First-principles data

We ran LDA on monoclinic W₂TiMoSi₄ (tungsten titanium molybdenum silicide) in Pm and found that its density of states within about 0.2 eV of the Fermi energy is 0.528 states/eV per atom.

When NiCu4 in I4/m (on the lattice of TiCu4) is calculated with AM05, the density of states within about 0.2 eV of the Fermi energy is 0.462 states/eV per atom.

When tetragonal VCr₂ intermetallic in I4/mmm is calculated with PBEsol, the density of states within about 0.2 eV of the Fermi energy is 0.490 states/eV per atom, the mean Fermi speed is 5.613 10⁵ m/s, the G_Hill is 112.4 GPa, the E_Hill is 294.2 GPa, the elastic stiffness coefficient c11 is 487.5 GPa and the elastic stiffness coefficient c12 is 138.2 GPa.

When orthorhombic Ag₃Sn intermetallic in Pmm2 is calculated with SCAN (remark: doubtful: the k-mesh, or the interpolation on it, may be too coarse), the density of states within about 0.2 eV of the Fermi energy is 0.269 states/eV per atom.

When orthorhombic Zn₃CdO₄ (zinc cadmium oxide) in Pmmm is calculated with LDA (VWN), the density of states within about 0.2 eV of the Fermi energy is 0.040 states/eV per atom.

When ZrTiFeAl3 in R3m is calculated with PBEsol, the density of states within about 0.2 eV of the Fermi energy is 1.054 states/eV per atom, the spin polarization around the Fermi energy is -5.03 %, the G_Hill is 86.25 GPa, the E_Hill is 211.1 GPa, the elastic stiffness coefficient c11 is 239.1 GPa and the elastic stiffness coefficient c12 is 65.07 GPa.

When FeRhSi2 in P4/mmm (on the lattice of FeCoSi2) is calculated with HSE06, the density of states within about 0.2 eV of the Fermi energy is 0.220 states/eV per atom, the spin polarization around the Fermi energy is 45.62 % and the largest single-site spin moment (m_max) is 1.384 μ_B.

We ran LDA on tetragonal Fe₆ZnGe (iron zinc germanide) in P4/mmm (ε_biax = +0.8% in the (001) plane) and found that its density of states within about 0.2 eV of the Fermi energy is 0.654 states/eV per atom, its spin polarization around the Fermi energy is -2.71 % and its largest single-site spin moment (m_max) is 2.352 μ_B.